Simulation summary

Compound, Space group, Case, Functional, Average bond length at the dopant site (6 nearest neighbors) [Å], Atomic volume change ΔΩ/Ω_0 [%]
Ag2ZnF5, Cc, "Cd substituting for Zn, 1 in 4", DFT (PBEsol), 2.282, 4.096